[r²SCAN+rVV10] rutile-structured TiO₂ with Ti-site co-substitution of 4 Mg and 8 Ta per 12-f.u. supercell, minimum-energy configuration among those examined, no residual stress, sp. gr. P42/mnm (remark: not checked against measurements): mean bond distance around Ta = 1.984 Å, minimum first-shell bond length R_min of Ta = 1.974 Å, effective coordination number (ECoN) of Ta = 6, maximum Ta displacement from the ideal position = 0.01 Å, mean bond distance around Mg = 2.082 Å, minimum first-shell bond length R_min of Mg = 2.062 Å